Computed values

With r2SCAN+rVV10//rev-vdW-DF2, we obtain for the step in which adsorbed MoOCl3 and adsorbed B react to give adsorbed MoOCl2 and adsorbed BCl on Mo(110) (remark: the same calculation in rev-vdW-DF2 missed its lab check; only an estimate, as no saddle converged) an activation energy relative to the separately adsorbed reactants of 1.31 eV.
With ωB97M-V//r2SCAN+rVV10, we obtain for the reaction [C4H7O2]* + Hf(NMe2)4 → NMe2* + [C4H7O2]Hf(NMe2)3 (Hf(NMe2)4 = tetrakis(dimethylamido)hafnium) at a full inhibitor layer of butanoic acid (bound by nPrCOOH + OH* → C4H7O2* + H2O; 3.4 per nm²) on amorphous SiO2 with 4.1 OH per nm² (1.45 nm² cell) (remark: not checked against measurements; one patch of a glass that a learned potential made; the slab has a lower form) a reaction energy before product desorption, relative to the separated reactants of -2.00 eV.